DFT results

## TlAg$_{2}$(CO$_{3}$)$_{2}$ (space group P$\bar{1}$)
r²SCAN results
formation energy: -0.94 eV/atom